compound & symmetry & system & functional & volume [Å³ per atom] \\
\hline
Ni₄ZrHfB₄ & Cmmm & - & HSE12s & 10 \\
Ba2SrO3 & Cmcm & at 6 GPa & rigid-ion Morse (force field) & 18 \\
NiIr₃Si₂ & P4̄m2 & - & HSE06 & 14 \\
Pt₂Hf & I4/mmm & - & r²SCAN+SOC & 17 \\